At the r²SCAN level, Co<sub>3</sub>HSi<sub>6</sub> (R-3m, No. 166) shows a magnetic moment of 0.00 μ_B/atom.

According to r²SCAN, B<sub>2</sub>CaN<sub>4</sub>Th (R32, No. 155) has a magnetic moment of 0.00 μ_B/atom.